Simulation summary

H interstitial in 1:1:2 (In:Ga:Zn) amorphous In-Ga-Zn oxide (mean over sites, Fermi level at the conduction band minimum, against ½H2) was studied in HISS (remark: a learned potential made the glass; not checked against measurements), where its formation energy (charge +1) equals -0.40 eV and its formation energy (charge -1, counting only the hydride at -1) equals 0.63 eV.